Relaxed structures from a DFT study of Sn on Si's site at the Frank partial of vacancy type in Si (Fd-3m)

They can include metastable forms and reference structures, such as a clean host or a free molecule. Learned potentials proposed many of the starting structures, and made any amorphous part.

The defect in the dipole's cell (Si615Sn), relaxed in r2SCAN:
616
Lattice="21.269 -20.057 -2.2998 19.0102 20.057 1.6686 0 0 15.3992" pbc="T T T"
Si 31.865 -7.055 -0.557
Si 34.044 -6.057 -0.586
Si 34.059 -3.666 -0.608
Si 29.579 -3.168 -0.603
Si 36.289 -2.791 -0.622
Si 23.004 -13.381 -0.361
Si 23.032 -11.03 -0.365
Si 29.718 -10.596 -0.448
Si 25.26 -10.158 -0.395
Si 25.289 -7.8 -0.395
Si 20.737 -7.296 -0.358
Si 27.479 -6.8 -0.435
Si 20.729 -4.99 -0.353
Si 27.501 -4.427 -0.418
Si 22.929 -4.213 -0.362
Si 18.593 -1.136 -0.366
Si 18.463 -17.277 -0.328
Si 20.73 -16.522 -0.341
Si 20.749 -14.171 -0.34
Si 16.189 -13.322 -0.302
Si 16.202 -10.959 -0.294
Si 18.484 -10.34 -0.329
Si 18.498 -8.022 -0.337
Si 14.019 -6.881 -0.294
Si 14.036 -4.548 -0.33
Si 16.341 -4.17 -0.344
Si 22.753 -1.934 -0.29
Si 11.76 -9.714 -0.195
Si 11.73 -7.327 -0.164
Si 24.86 -1.112 -0.215
Si 7.359 -6.051 -0.084
Si 24.835 1.154 -0.118
Si 7.394 -3.633 -0.043
Si 9.663 -2.886 -0.048
Si 2.824 -0.38 0.042
Si 27.114 1.389 0.04
Si 7.314 0.441 0.129
Si 9.549 -0.348 0.241
Si 30.733 0.356 1.075
Si 32.97 -0.427 1.19
Si 30.737 -3.897 1.323
Si 32.915 -2.869 1.305
Si 13.178 -1.368 1.276
Si 39.709 -0.379 1.304
Si 37.464 0.396 1.28
Si 30.725 -6.325 1.371
Si 15.455 -1.138 1.433
Si 30.612 2.914 1.408
Si 32.889 3.656 1.363
Si 32.924 6.076 1.409
Si 26.375 -13.253 1.537
Si 26.401 -10.877 1.525
Si 28.581 -9.878 1.484
Si 28.617 -7.489 1.479
Si 24.125 -7.135 1.538
Si 26.309 -3.858 1.531
Si 15.43 1.127 1.53
Si 28.544 7.377 1.504
Si 28.517 9.757 1.527
Si 21.875 -17.285 1.58
Si 24.13 -16.486 1.571
Si 17.323 -14.124 1.614
Si 24.148 -14.123 1.561
Si 19.6 -13.422 1.589
Si 19.626 -11.083 1.59
Si 21.88 -10.314 1.564
Si 15.11 -10.096 1.638
Si 21.898 -7.981 1.563
Si 15.107 -7.752 1.626
Si 17.397 -7.243 1.591
Si 17.418 -4.945 1.581
Si 24.121 -4.808 1.554
Si 19.635 -4.226 1.576
Si 12.966 -3.656 1.594
Si 19.605 -1.921 1.568
Si 21.747 -1.149 1.631
Si 17.537 1.949 1.605
Si 26.257 6.911 1.62
Si 24.08 10.982 1.617
Si 24.095 13.344 1.625
Si 12.836 -10.647 1.712
Si 26.067 -1.569 1.715
Si 21.695 1.151 1.682
Si 17.354 4.227 1.679
Si 23.92 4.191 1.674
Si 12.773 4.421 1.738
Si 26.215 4.578 1.672
Si 19.553 5.007 1.67
Si 19.545 7.313 1.676
Si 14.992 7.807 1.713
Si 21.783 8.041 1.657
Si 15.025 10.166 1.714
Si 21.799 10.36 1.65
Si 17.252 11.043 1.685
Si 17.283 13.395 1.682
Si 19.538 14.188 1.662
Si 19.568 16.538 1.668
Si 21.84 17.293 1.66
Si 8.412 -6.99 1.826
Si 10.658 -6.369 1.786
Si 10.663 -3.95 1.835
Si 23.836 1.919 1.786
Si 12.803 6.798 1.752
Si 10.569 10.597 1.766
Si 3.979 -3.55 1.91
Si 6.249 -2.8 1.898
Si 4 2.803 1.944
Si 10.693 3.146 1.931
Si 6.235 3.662 1.935
Si 6.245 6.057 1.909
Si 8.423 7.057 1.876
Si 6.198 -0.387 2.028
Si 27.681 0.137 2.024
Si 3.962 0.409 1.979
Si 10.567 0.68 2.222
Si 29.717 -0.671 2.945
Si 12.606 -0.12 3.143
Si 34.085 0.403 3.141
Si 34.051 -3.652 3.234
Si 29.591 -3.14 3.236
Si 36.285 -2.788 3.226
Si 36.322 -0.394 3.191
Si 31.866 -7.056 3.293
Si 34.042 -6.048 3.26
Si 34.033 2.819 3.271
Si 36.306 3.568 3.261
Si 31.867 7.021 3.35
Si 29.719 -10.595 3.402
Si 27.482 -6.792 3.415
Si 27.509 -4.413 3.43
Si 16.45 -1.902 3.379
Si 14.222 1.582 3.45
Si 29.619 3.975 3.359
Si 29.622 6.398 3.391
Si 18.444 -17.276 3.511
Si 20.718 -16.522 3.503
Si 20.747 -14.172 3.509
Si 23.002 -13.381 3.488
Si 16.187 -13.324 3.547
Si 23.032 -11.029 3.484
Si 18.482 -10.341 3.52
Si 25.26 -10.156 3.455
Si 18.497 -8.023 3.513
Si 25.291 -7.796 3.455
Si 20.736 -7.297 3.492
Si 20.727 -4.991 3.498
Si 14.035 -4.549 3.52
Si 16.34 -4.171 3.505
Si 22.927 -4.214 3.489
Si 18.592 -1.137 3.483
Si 18.54 1.163 3.535
Si 25.17 7.777 3.549
Si 25.17 10.122 3.536
Si 27.441 10.682 3.467
Si 16.2 -10.961 3.555
Si 14.018 -6.883 3.556
Si 22.75 -1.934 3.56
Si 24.858 -1.112 3.635
Si 20.681 1.936 3.598
Si 27.312 3.677 3.582
Si 13.971 3.867 3.638
Si 20.638 4.242 3.595
Si 16.158 4.819 3.613
Si 22.85 4.965 3.596
Si 16.158 7.146 3.63
Si 22.882 7.263 3.58
Si 18.383 7.996 3.605
Si 18.403 10.329 3.605
Si 13.886 10.882 3.646
Si 20.656 11.101 3.58
Si 13.914 13.258 3.636
Si 20.684 13.439 3.582
Si 16.139 14.136 3.61
Si 22.96 14.144 3.558
Si 16.162 16.499 3.603
Si 18.419 17.301 3.596
Si 11.759 -9.716 3.655
Si 11.729 -7.327 3.686
Si 24.83 1.154 3.732
Si 11.669 7.492 3.69
Si 11.706 9.882 3.685
Si 7.358 -6.046 3.765
Si 7.393 -3.631 3.806
Si 9.664 -2.885 3.802
Si 9.55 3.893 3.85
Si 9.563 6.324 3.8
Si 2.824 -0.38 3.892
Si 0.578 0.394 3.869
Si 27.107 1.386 3.892
Si 7.37 2.876 3.862
Si 7.315 0.44 3.979
Si 9.549 -0.347 4.09
Si 30.733 0.36 4.928
Si 32.969 -0.427 5.041
Si 13.177 -1.368 5.125
Si 37.46 0.396 5.129
Si 30.725 -6.32 5.217
Si 30.736 -3.887 5.167
Si 32.916 -2.866 5.157
Si 39.707 -0.378 5.153
Si 30.617 2.904 5.223
Si 32.888 3.653 5.216
Si 28.581 -9.877 5.333
Si 28.618 -7.487 5.327
Si 15.455 -1.139 5.283
Si 32.921 6.073 5.257
Si 28.549 7.356 5.338
Si 21.874 -17.285 5.422
Si 24.129 -16.486 5.416
Si 24.148 -14.123 5.409
Si 19.6 -13.422 5.438
Si 26.375 -13.253 5.386
Si 19.626 -11.083 5.44
Si 26.401 -10.876 5.373
Si 21.88 -10.313 5.413
Si 21.898 -7.981 5.412
Si 17.396 -7.243 5.441
Si 24.125 -7.135 5.387
Si 17.417 -4.945 5.431
Si 24.122 -4.807 5.403
Si 19.634 -4.227 5.426
Si 26.311 -3.856 5.379
Si 12.966 -3.656 5.443
Si 19.603 -1.921 5.418
Si 15.429 1.126 5.38
Si 28.52 9.745 5.368
Si 17.323 -14.124 5.463
Si 15.109 -10.097 5.488
Si 15.107 -7.752 5.475
Si 21.744 -1.148 5.48
Si 21.693 1.152 5.532
Si 17.536 1.948 5.455
Si 17.348 4.226 5.529
Si 23.937 4.188 5.514
Si 26.242 4.569 5.503
Si 19.544 5.007 5.52
Si 26.261 6.904 5.466
Si 19.543 7.314 5.526
Si 21.78 8.043 5.506
Si 21.798 10.361 5.5
Si 17.253 11.043 5.535
Si 24.078 10.985 5.466
Si 24.094 13.346 5.474
Si 17.284 13.395 5.532
Si 19.538 14.188 5.512
Si 19.568 16.538 5.518
Si 21.841 17.293 5.51
Si 12.835 -10.648 5.562
Si 10.658 -6.369 5.636
Si 26.064 -1.569 5.565
Si 23.834 1.918 5.637
Si 12.774 4.42 5.588
Si 12.804 6.797 5.602
Si 14.993 7.805 5.564
Si 15.026 10.164 5.565
Si 10.57 10.597 5.617
Si 8.412 -6.991 5.671
Si 10.663 -3.95 5.685
Si 6.25 -2.8 5.749
Si 8.423 7.057 5.726
Si 3.98 -3.55 5.76
Si 3.963 0.409 5.829
Si 4.005 2.803 5.793
Si 10.694 3.145 5.782
Si 6.237 3.663 5.784
Si 6.246 6.057 5.759
Si 6.199 -0.387 5.879
Si 27.68 0.133 5.873
Si 10.567 0.68 6.072
Si 29.716 -0.674 6.794
Si 36.321 -0.394 7.042
Si 12.606 -0.12 6.993
Si 34.083 0.403 6.993
Si 31.868 -7.059 7.137
Si 34.042 -6.049 7.109
Si 34.052 -3.653 7.085
Si 29.592 -3.143 7.086
Si 36.286 -2.789 7.077
Si 34.032 2.819 7.125
Si 36.305 3.568 7.112
Si 16.45 -1.901 7.229
Si 29.617 3.974 7.168
Si 29.621 6.397 7.234
Si 31.867 7.02 7.198
Si 20.729 -16.521 7.348
Si 23.004 -13.38 7.337
Si 23.033 -11.028 7.333
Si 29.718 -10.596 7.25
Si 25.261 -10.156 7.304
Si 25.292 -7.796 7.304
Si 20.737 -7.297 7.342
Si 27.482 -6.792 7.264
Si 20.727 -4.991 7.347
Si 27.509 -4.414 7.278
Si 22.927 -4.213 7.337
Si 18.592 -1.136 7.334
Si 14.221 1.582 7.3
Si 27.441 10.681 7.306
Si 18.461 -17.276 7.352
Si 20.749 -14.171 7.357
Si 16.188 -13.323 7.397
Si 16.201 -10.96 7.405
Si 18.483 -10.341 7.37
Si 18.498 -8.022 7.363
Si 14.019 -6.882 7.405
Si 14.035 -4.548 7.37
Si 16.34 -4.171 7.355
Si 22.748 -1.934 7.409
Si 18.54 1.163 7.385
Si 20.681 1.937 7.448
Si 27.313 3.675 7.427
Si 20.637 4.242 7.438
Si 22.85 4.965 7.43
Si 22.882 7.263 7.427
Si 25.17 7.777 7.393
Si 25.17 10.121 7.382
Si 20.656 11.101 7.431
Si 20.684 13.439 7.432
Si 22.96 14.144 7.408
Si 18.418 17.301 7.445
Si 11.759 -9.715 7.504
Si 11.73 -7.327 7.536
Si 24.854 -1.112 7.484
Si 13.971 3.867 7.489
Si 16.158 4.819 7.465
Si 16.158 7.145 7.481
Si 11.67 7.491 7.539
Si 18.383 7.996 7.456
Si 11.708 9.879 7.533
Si 18.403 10.328 7.456
Si 13.885 10.885 7.494
Si 13.913 13.263 7.482
Si 16.139 14.137 7.459
Si 16.16 16.501 7.451
Si 7.359 -6.051 7.615
Si 24.831 1.154 7.583
Si 9.563 6.323 7.65
Si 7.394 -3.633 7.656
Si 9.663 -2.886 7.652
Si 2.824 -0.38 7.742
Si 0.578 0.394 7.717
Si 27.109 1.383 7.741
Si 7.37 2.876 7.713
Si 9.551 3.893 7.7
Si 7.315 0.44 7.829
Si 9.549 -0.348 7.94
Si 30.726 0.352 8.778
Si 32.967 -0.429 8.892
Si 30.741 -3.906 9.009
Si 32.916 -2.871 9.008
Si 13.178 -1.369 8.976
Si 39.71 -0.379 9.002
Si 37.464 0.395 8.977
Si 30.61 2.914 9.04
Si 30.728 -6.332 9.061
Si 15.455 -1.138 9.133
Si 32.887 3.654 9.069
Si 32.923 6.074 9.106
Si 26.374 -13.254 9.235
Si 26.401 -10.877 9.223
Si 28.581 -9.879 9.181
Si 28.617 -7.491 9.175
Si 24.126 -7.135 9.236
Si 26.309 -3.858 9.227
Si 15.429 1.126 9.23
Si 28.543 7.376 9.173
Si 28.516 9.756 9.21
Si 21.87 -17.286 9.274
Si 24.127 -16.487 9.268
Si 17.328 -14.121 9.312
Si 24.147 -14.124 9.26
Si 19.604 -13.419 9.287
Si 19.629 -11.08 9.289
Si 21.882 -10.312 9.263
Si 15.112 -10.094 9.338
Si 21.9 -7.98 9.262
Si 15.108 -7.75 9.325
Si 17.398 -7.241 9.291
Si 17.418 -4.944 9.281
Si 24.121 -4.807 9.252
Si 19.636 -4.225 9.275
Si 12.966 -3.656 9.293
Si 19.604 -1.92 9.268
Si 21.746 -1.148 9.331
Si 17.536 1.949 9.306
Si 26.216 4.575 9.335
Si 26.258 6.909 9.312
Si 21.8 10.36 9.35
Si 24.08 10.982 9.316
Si 24.095 13.344 9.324
Si 12.838 -10.647 9.411
Si 26.059 -1.572 9.414
Si 21.695 1.152 9.382
Si 17.354 4.227 9.379
Si 23.92 4.191 9.353
Si 12.774 4.42 9.438
Si 19.552 5.007 9.37
Si 19.545 7.313 9.376
Si 14.993 7.806 9.413
Si 21.783 8.041 9.356
Si 15.026 10.165 9.412
Si 17.253 11.043 9.385
Si 17.284 13.395 9.381
Si 19.538 14.188 9.361
Si 19.568 16.538 9.367
Si 21.841 17.293 9.36
Si 8.414 -6.995 9.523
Si 10.659 -6.37 9.486
Si 10.663 -3.951 9.535
Si 23.836 1.92 9.487
Si 12.803 6.798 9.452
Si 10.571 10.595 9.463
Si 3.98 -3.551 9.61
Si 6.25 -2.801 9.599
Si 4.001 2.802 9.643
Si 10.694 3.145 9.632
Si 6.235 3.662 9.634
Si 6.245 6.057 9.608
Si 8.423 7.056 9.575
Si 6.198 -0.388 9.728
Si 27.678 0.127 9.724
Si 3.962 0.409 9.679
Si 10.567 0.68 9.922
Si 29.702 -0.736 10.616
Si 12.606 -0.12 10.843
Si 34.089 0.399 10.842
Si 34.058 -3.667 10.928
Si 29.587 -3.179 10.922
Si 36.288 -2.792 10.925
Si 36.325 -0.397 10.889
Si 36.331 3.569 10.948
Si 29.547 4.043 10.913
Si 31.865 -7.056 10.99
Si 34.045 -6.058 10.955
Si 34.072 2.819 10.958
Si 31.87 7.02 11.047
Si 29.718 -10.596 11.101
Si 27.48 -6.801 11.114
Si 27.503 -4.427 11.127
Si 16.451 -1.901 11.079
Si 29.613 6.431 11.066
Si 18.451 -17.277 11.211
Si 20.722 -16.523 11.202
Si 20.747 -14.172 11.208
Si 23.003 -13.382 11.188
Si 16.205 -13.303 11.247
Si 23.032 -11.03 11.183
Si 18.492 -10.332 11.22
Si 25.26 -10.158 11.154
Si 18.503 -8.015 11.212
Si 25.29 -7.8 11.153
Si 20.741 -7.292 11.192
Si 20.73 -4.987 11.197
Si 14.036 -4.548 11.22
Si 16.341 -4.17 11.205
Si 22.93 -4.211 11.188
Si 18.593 -1.136 11.184
Si 18.541 1.164 11.235
Si 14.222 1.582 11.15
Si 25.172 7.776 11.244
Si 25.171 10.12 11.233
Si 27.444 10.675 11.16
Si 16.213 -10.946 11.255
Si 14.019 -6.882 11.255
Si 22.751 -1.932 11.261
Si 24.858 -1.11 11.337
Si 20.683 1.937 11.298
Si 27.279 3.685 11.252
Si 13.973 3.867 11.338
Si 20.645 4.243 11.292
Si 16.16 4.819 11.314
Si 22.861 4.964 11.287
Si 16.159 7.146 11.33
Si 22.884 7.262 11.278
Si 18.384 7.996 11.306
Si 18.404 10.328 11.305
Si 13.886 10.882 11.342
Si 20.657 11.1 11.28
Si 13.914 13.257 11.329
Si 20.684 13.439 11.282
Si 16.139 14.136 11.308
Si 22.961 14.143 11.257
Si 16.162 16.499 11.3
Si 18.419 17.3 11.294
Si 11.76 -9.716 11.354
Si 11.73 -7.328 11.385
Si 24.84 1.156 11.43
Si 11.669 7.492 11.389
Si 11.706 9.881 11.383
Si 7.36 -6.051 11.465
Si 7.394 -3.634 11.506
Si 9.663 -2.886 11.502
Si 9.55 3.893 11.55
Si 9.562 6.324 11.499
Si 2.824 -0.38 11.591
Si 0.577 0.394 11.567
Si 27.12 1.39 11.587
Si 7.369 2.876 11.562
Si 7.314 0.44 11.679
Si 9.549 -0.348 11.79
Si 30.738 0.165 12.612
Si 32.999 -0.476 12.739
Si 13.178 -1.369 12.825
Si 37.462 0.394 12.828
Si 30.725 -6.323 12.917
Si 30.735 -3.893 12.869
Si 32.934 -2.9 12.857
Si 39.708 -0.379 12.852
Sn 30.589 2.841 12.937
Si 33.03 3.692 12.915
Si 28.581 -9.88 13.032
Si 28.617 -7.491 13.027
Si 15.455 -1.138 12.983
Si 32.947 6.096 12.956
Si 28.547 7.359 13.038
Si 21.87 -17.286 13.126
Si 24.127 -16.487 13.118
Si 24.147 -14.124 13.11
Si 19.604 -13.42 13.139
Si 26.374 -13.254 13.086
Si 19.629 -11.08 13.14
Si 26.401 -10.878 13.073
Si 21.883 -10.312 13.113
Si 21.9 -7.98 13.112
Si 17.399 -7.24 13.141
Si 24.126 -7.134 13.087
Si 17.419 -4.943 13.131
Si 24.124 -4.806 13.102
Si 19.636 -4.225 13.125
Si 26.313 -3.856 13.078
Si 12.966 -3.656 13.143
Si 19.606 -1.919 13.118
Si 15.43 1.127 13.08
Si 28.52 9.745 13.068
Si 17.328 -14.122 13.165
Si 15.113 -10.092 13.188
Si 15.109 -7.749 13.175
Si 21.747 -1.147 13.181
Si 21.698 1.153 13.231
Si 17.537 1.949 13.156
Si 17.355 4.227 13.229
Si 23.94 4.19 13.212
Si 26.243 4.576 13.2
Si 19.553 5.007 13.22
Si 26.259 6.909 13.166
Si 19.546 7.313 13.226
Si 21.784 8.041 13.206
Si 21.8 10.36 13.2
Si 17.253 11.043 13.235
Si 24.081 10.982 13.166
Si 24.095 13.343 13.174
Si 17.283 13.395 13.231
Si 19.538 14.187 13.211
Si 19.568 16.538 13.217
Si 21.84 17.293 13.21
Si 12.84 -10.645 13.26
Si 10.659 -6.37 13.336
Si 26.071 -1.567 13.264
Si 23.84 1.919 13.335
Si 12.774 4.421 13.288
Si 12.803 6.798 13.302
Si 14.992 7.806 13.263
Si 15.026 10.165 13.263
Si 10.569 10.597 13.315
Si 8.414 -6.995 13.374
Si 10.663 -3.951 13.385
Si 6.25 -2.801 13.448
Si 8.422 7.056 13.425
Si 3.98 -3.551 13.459
Si 3.962 0.409 13.528
Si 4 2.802 13.493
Si 10.694 3.146 13.481
Si 6.234 3.662 13.484
Si 6.244 6.057 13.458
Si 6.198 -0.388 13.578
Si 27.691 0.137 13.572
Si 10.567 0.68 13.772
Si 29.701 -0.721 14.514
Si 36.324 -0.396 14.742
Si 12.606 -0.12 14.692
Si 34.087 0.399 14.69
Si 34.074 2.818 14.838
Si 36.333 3.568 14.826
Si 16.451 -1.901 14.929
Si 31.872 7.023 14.9
Si 14.222 1.583 14.999
Si 29.547 4.048 15.023
Si 29.614 6.437 14.961
Si 27.444 10.675 15.012
Si 18.542 1.164 15.084
Si 20.684 1.937 15.147
Si 20.646 4.243 15.141
Si 22.862 4.964 15.137
Si 22.884 7.262 15.129
Si 25.172 7.776 15.097
Si 25.171 10.12 15.084
Si 20.657 11.1 15.13
Si 20.684 13.439 15.131
Si 22.961 14.143 15.107
Si 18.418 17.301 15.145
Si 27.268 3.689 15.157
Si 13.973 3.868 15.188
Si 16.16 4.82 15.163
Si 16.159 7.147 15.18
Si 11.668 7.493 15.239
Si 18.384 7.996 15.155
Si 11.706 9.882 15.234
Si 18.404 10.328 15.155
Si 13.885 10.884 15.194
Si 13.913 13.26 15.182
Si 16.139 14.135 15.159
Si 16.162 16.499 15.151
Si 9.562 6.324 15.349
Si 0.577 0.394 15.417
Si 7.369 2.877 15.412
Si 9.55 3.893 15.399
